1. Cd$_{2}$Zr (I4/mmm, no. 139): GGA-PBE formation energy from the elements -0.12 eV/atom
2. SnHfSe$_{4}$ (P2/m, no. 10): optB88-vdW formation energy from the elements -0.81 eV/atom
3. TiPtSe4 (P2/m): r²SCAN+D3(BJ) formation energy from the elements -0.80 eV/atom
4. In$_{2}$GeSiO$_{7}$ (Cm, no. 8): PBEsol+D3(BJ) (remark: doubtful: it includes the strain energy of another functional's geometry) formation energy from the elements -2.04 eV/atom
5. Ga$_{2}$Nb$_{3}$ (P4/mbm, no. 127): PW91 (remark: doubtful: it includes the strain energy of another functional's geometry) formation energy from the elements -0.32 eV/atom
6. ScInO$_{3}$ (R3c, no. 161): DFT-LDA formation energy from the elements -2.84 eV/atom
7. Al$_{5}$In$_{3}$Sb$_{8}$ (Cm, no. 8): optB88-vdW (remark: doubtful: it includes the strain energy of another functional's geometry) formation energy from the elements -0.17 eV/atom
8. PdCoSi$_{2}$ (P4mm, no. 99): GGA-PBEsol (remark: doubtful: it includes the strain energy of another functional's geometry) formation energy from the elements -0.50 eV/atom
9. Ge2SbBiS5 (P3m1): r²SCAN (remark: doubtful: it includes the strain energy of another functional's geometry) formation energy from the elements -0.25 eV/atom
10. InAl2N3 (Cm): GGA-PBEsol (remark: doubtful: it includes the strain energy of another functional's geometry) formation energy from the elements -0.90 eV/atom
11. fluorite TiO$_{2}$: optB88-vdW (remark: doubtful: it includes the strain energy of another functional's geometry) formation energy from the elements -3.09 eV/atom; vs measured: TiO2 (phase not stated): formation enthalpy -939.7 kJ/mol, or -3.246 eV/atom (298.15 K)
12. Sc$_{2}$CO$_{5}$ (Imm2, no. 44): r²SCAN (remark: doubtful: it includes the strain energy of another functional's geometry) formation energy from the elements -2.67 eV/atom